DFT results

crystal	system	method	atoms-in-molecules (AIM) charge of the reacting Ru atom at the transition state [e]	atoms-in-molecules (AIM) charge of the reacting C atom at the transition state [e]	atoms-in-molecules (AIM) charge of the reacting H atom at the transition state [e]
clean Ru(0001) surface	reaction Ta(NtBu)(NMe2)3 → C10H26N4Ta* + H* (by C-H scission; Ta(NtBu)(NMe2)3 = (tert-butylimido)tris(dimethylamido)tantalum) at a full inhibitor layer of aniline (bound by aniline → C6H6N* + ½ H2; 1.9 per nm²), slab cell with a surface area of 1.57 nm²	r2SCAN+rVV10	0.05	0.36	-0.16